| Compound | Space group | System | Method | Lattice parameter along the a axis [Å] | Lattice parameter b [Å] | c lattice constant [Å] | Theoretical density [g/cc] | Mean nearest-neighbor separation [Å] | Shortest Si–X distance (X in the first shell) [Å] |
|---|---|---|---|---|---|---|---|---|---|
| Sn4PbGeSi2 | Cm, no. 8 | +3% biaxial strain in the (001) plane | r²SCAN | 14.99 | 4.488 | 7.517 | 5.427 | 2.629 | 2.459 |